DFT results

PET-OMAD-S (machine-learned potential) predicts that Cs2YBiS4 [P2/m] has an enthalpy of formation of -1.37 eV/atom.

r²SCAN-L predicts that Pt3TeSe5 [#146] (remark: doubtful: it includes the strain energy of another functional's geometry) has an enthalpy of formation of -0.38 eV/atom.

rVV10 gives C6H5ClN2 [#2] an enthalpy of formation of -0.12 eV/atom.

mBEEF predicts that MoWPt6Ge8 [R3] (remark: doubtful: it includes the strain energy of another functional's geometry) has an enthalpy of formation of -0.22 eV/atom.

MACE-MPA-0 (machine-learned potential) gives TaGe [F-43m] an enthalpy of formation of 1.03 eV/atom.

LDA gives WCo3 [#223] (remark: doubtful: it includes the strain energy of another functional's geometry) an enthalpy of formation of 0.05 eV/atom.

MACE-MPA-0 (machine-learned potential) gives CsHg [P-1] an enthalpy of formation of -0.24 eV/atom.

MACE-MPA-0+D3(BJ) (machine-learned potential) predicts that HfPt2S6 [#162] has an enthalpy of formation of -0.75 eV/atom.

LAK gives ordered Ba0.25Sr0.75TiO3 [#38] (remark: doubtful: it includes the strain energy of another functional's geometry) an enthalpy of formation of -3.50 eV/atom.

HSE06 predicts that ordered LuAs0.5Sb0.5 [#166] (remark: doubtful: it includes the strain energy of another functional's geometry) has an enthalpy of formation of -1.44 eV/atom.

r²SCAN-L predicts that Cu7Cd [#225] has an enthalpy of formation of 0.07 eV/atom.

rev-vdW-DF2 predicts that AgGaSTe [#160] has an enthalpy of formation of -0.15 eV/atom.

TM gives Ru3Se4 [#166] (remark: doubtful: it includes the strain energy of another functional's geometry) an enthalpy of formation of 0.01 eV/atom.

r2SCAN gives Ti5VRhNi [Pmm2] an enthalpy of formation of -0.30 eV/atom.

r2SCAN predicts that BaCrSe3 [#221] (remark: not the ground state) has an enthalpy of formation of -1.19 eV/atom.

OFR2 gives hexagonal Ni2In [#194] an enthalpy of formation of -0.04 eV/atom.